Simulation summary

TiN(111) bearing a full monolayer of O on the next N sites, one third of them capped with H, vs. amorphous HfO2 at 6.7 OH/nm², initial uptake of tetrakis(dimethylamido)hafnium after the inhibitor bis(dimethylamino)dimethylsilane (100 Pa; a full layer wherever it stays), 10 Pa precursor partial pressure
functional: transition-state theory on rev-vdW-DF2//r²SCAN+rVV10 (no better than guessing on published processes)
remark: this method missed its lab check on sticking probabilities; first steps on ideal surfaces, not a film's selectivity; one patch of a glass that a learned potential made; the limits are for a further step that takes 1 s or no time; this approach missed its lab check on selectivity; uptake on HfO2 is rough; uptake on oxidised TiN is rough
lower limit of log10 of the uptake rate on oxidised TiN over that on HfO2 at 150 °C: 12.8
lower limit of log10 of the uptake rate on oxidised TiN over that on HfO2 at 250 °C: 12.5
lower limit of log10 of the uptake rate on oxidised TiN over that on HfO2 at 350 °C: 12.3
upper limit of log10 of the uptake rate on oxidised TiN over that on HfO2 at 150 °C: 20.4
upper limit of log10 of the uptake rate on oxidised TiN over that on HfO2 at 250 °C: 18.7
upper limit of log10 of the uptake rate on oxidised TiN over that on HfO2 at 350 °C: 17.6